compound  symmetry  method  result  experiment
Ni4PdInP  P4/mmm  DFT (PBEsol)  phonon-limited resistivity at 300 K along the best direction 9.38 μΩ cm; ratio of the highest to the lowest resistivity by direction 1.63; phonon-limited resistivity at 77 K by Ziman's formula 1.95 μΩ cm; rise of the phonon-limited resistivity with temperature at 300 K 0.367 % per K; Drude lifetime of the electrons at 300 K 39.1 fs; plasma energy in PBEsol 3.15 eV  -
β-SnS  Cmcm  DFT (r2SCAN)  mean electron mass 0.20 electron masses  SnS (orthorhombic, Pnma): electron mass = 0.45 m_e (density-of-states)
ZrTi3H4  Fmmm  DFT (r2SCAN)  energy of formation -0.41 eV per atom  -
CaZrH<sub>4</sub>  P4/mmm  DFT (r2SCAN)  energy of formation -0.61 eV per atom  -
GaBr<sub>2</sub>O<sub>4</sub>(ClO<sub>2</sub>)  P2<sub>1</sub>/m  GW (G₀W₀@r2SCAN)  calculated band gap 5.10 eV  -
CsYZnSe3  Cmcm  r2SCAN+rVV10  density-of-states mass of the electrons 0.93 mₑ; electron mass in the lightest direction 0.28 mₑ; electron mass in the heaviest direction 2.37 mₑ; electrons' distance to the next band at their edge 0.48 eV; density-of-states mass of the holes 1.16 mₑ; hole mass in the lightest direction 0.27 mₑ  -
RaPt<sub>2</sub>O<sub>4</sub>  I4<sub>1</sub>/a  DFT (r2SCAN)  largest atomic moment 0.19 μB; magnetisation 0.00 T; size of the spin polarisation at Fermi level 0.0 %; lead of parallel spins over the best other order -5 meV per magnetic atom  -
KCuS<sub>2</sub>  C2/c  DFT (r2SCAN)  density 2.56 g/cm³; energy above competing phases 155 meV/atom  -
K<sub>6</sub>PdTe<sub>2</sub>  P-62m  r2SCAN+rVV10  static permittivity 9.4  -
Na<sub>2</sub>Pb<sub>2</sub>Te<sub>3</sub>  R-3m  DFT (r2SCAN)  energy of formation -0.73 eV per atom  -
Na<sub>2</sub>PdH<sub>5</sub>  P4/mmm  anisotropic Eliashberg theory in PBEsol  superconducting temperature by anisotropic Eliashberg theory 0.0 K  -
PbSn<sub>2</sub>I<sub>6</sub>  R-3m  rev-vdW-DF2  energy of formation -0.56 eV per atom  -